Computed values

learned potential, on a structure that it relaxed and DFT didn't gives the (210) surface of NbRuP [Pnma] a H adsorption energy from a machine-learned potential (structure relaxed with the same potential) of -0.86 eV, a N adsorption energy from a machine-learned potential (structure relaxed with the same potential) of -0.51 eV and a MLIP adsorption energy difference (H minus N) at MLIP-optimized geometries of -0.35 eV. learned potential, on a structure that it relaxed and DFT didn't predicts that NbCo<sub>2</sub>Ni (100) [Ama2, no. 40] has a H adsorption energy from a machine-learned potential (structure relaxed with the same potential) of -0.75 eV, a N adsorption energy from a machine-learned potential (structure relaxed with the same potential) of -0.67 eV and a MLIP adsorption energy difference (H minus N) at MLIP-optimized geometries of -0.08 eV. PET-MAD, on a structure that it relaxed and DFT didn't predicts that the (0001) surface of NiInGe [R-3m] has a H adsorption energy from a machine-learned potential (structure relaxed with the same potential) of -0.07 eV, a MLIP adsorption energy of CO (MLIP-relaxed structure) of -0.79 eV and an adsorption energy difference E<sub>ads</sub>(H) − E<sub>ads</sub>(CO) from MLIP relaxations of 0.72 eV. learned potential, on a structure that it relaxed and DFT didn't predicts that the (001) surface of Pt5CdAs [P4/mmm] has a H adsorption energy from a machine-learned potential (structure relaxed with the same potential) of -0.50 eV, a MLIP adsorption energy of CO (MLIP-relaxed structure) of -1.41 eV and an adsorption energy difference E<sub>ads</sub>(H) − E<sub>ads</sub>(CO) from MLIP relaxations of 0.91 eV. learned potential, on a structure that it relaxed and DFT didn't predicts that Hf<sub>2</sub>CuSb<sub>3</sub> (001) [P-4m2, no. 115] has a H adsorption energy from a machine-learned potential (structure relaxed with the same potential) of -0.10 eV, a MLIP adsorption energy of OH (MLIP-relaxed structure) of -0.28 eV and an adsorption energy difference E<sub>ads</sub>(H) − E<sub>ads</sub>(OH) from MLIP relaxations of 0.19 eV. PET-MAD, on a structure that it relaxed and DFT didn't gives the (001) surface of TiOs2Ga2 [I4/mmm] a H adsorption energy from a machine-learned potential (structure relaxed with the same potential) of -0.01 eV, a N adsorption energy from a machine-learned potential (structure relaxed with the same potential) of 0.82 eV and a MLIP adsorption energy difference (H minus N) at MLIP-optimized geometries of -0.82 eV. learned potential, on a structure that it relaxed and DFT didn't predicts that TiCoNi<sub>2</sub> (111) [P4/mmm, no. 123] has a H adsorption energy from a machine-learned potential (structure relaxed with the same potential) of -0.80 eV, a N adsorption energy from a machine-learned potential (structure relaxed with the same potential) of -0.48 eV and a MLIP adsorption energy difference (H minus N) at MLIP-optimized geometries of -0.32 eV. PET-MAD, on a structure that it relaxed and DFT didn't predicts that the (111) surface of LaPt3B [P4mm] has a H adsorption energy from a machine-learned potential (structure relaxed with the same potential) of -0.61 eV, a MLIP adsorption energy of CH<sub>3</sub> (MLIP-relaxed structure) of 0.24 eV and an adsorption energy difference E<sub>ads</sub>(H) − E<sub>ads</sub>(CH<sub>3</sub>) from MLIP relaxations of -0.85 eV. learned potential, on a structure that it relaxed and DFT didn't predicts that Tm<sub>3</sub>Ni<sub>2</sub>In<sub>4</sub> (10-10) [P-6, no. 174] has a H adsorption energy from a machine-learned potential (structure relaxed with the same potential) of -0.61 eV, a N adsorption energy from a machine-learned potential (structure relaxed with the same potential) of -0.82 eV and a MLIP adsorption energy difference (H minus N) at MLIP-optimized geometries of 0.21 eV. learned potential, on a structure that it relaxed and DFT didn't gives the (021) surface of Hf3WC4 [Cmmm] a H adsorption energy from a machine-learned potential (structure relaxed with the same potential) of 0.02 eV, a N adsorption energy from a machine-learned potential (structure relaxed with the same potential) of 0.26 eV and a MLIP adsorption energy difference (H minus N) at MLIP-optimized geometries of -0.24 eV. PET-MAD, on a structure that it relaxed and DFT didn't predicts that PtPb<sub>3</sub> (010) [Cmcm, no. 63] has a H adsorption energy from a machine-learned potential (structure relaxed with the same potential) of 0.23 eV. learned potential, on a structure that it relaxed and DFT didn't predicts that NdMgNiSb<sub>2</sub> (001) [Pmm2, no. 25] has a H adsorption energy from a machine-learned potential (structure relaxed with the same potential) of 0.29 eV, a MLIP adsorption energy of CH<sub>3</sub> (MLIP-relaxed structure) of 0.89 eV and an adsorption energy difference E<sub>ads</sub>(H) − E<sub>ads</sub>(CH<sub>3</sub>) from MLIP relaxations of -0.59 eV.